Simulation summary

* low-density a-InGaZnO<sub>4</sub> model with ρ = 4.75 g·cm⁻³, O atom (bonded to 2 In and 1 Ga; to 2 In, 1 Ga and 1 Zn without the defect; 3.16 Å from the defect) at an O vacancy holding two H (charge +2; as one H on metal and a hydroxyl; the missing O was bonded to 1 In and 3 Zn; nearest metals Zn at 1.9 Å, In at 1.9 Å, Zn at 2.0 Å, Zn at 3.1 Å and Zn at 3.2 Å): HSE06 on r2SCAN geometries (remark: such values missed their lab check; a learned potential made the glass) ¹⁷O quadrupolar coupling constant C_Q 5.15 MHz